Computed values

Task: estimate the DD-PBE0 on HSE06 geometries result for Tc on the Ga site in hexagonal GaN (charge +2, spin 1, about C3v symmetry).
Answer: net unpaired spin on all gallium atoms combined 0.16 electrons, net unpaired spin on all nitrogen atoms combined 0.43 electrons and net unpaired spin on all technetium atoms combined 1.42 electrons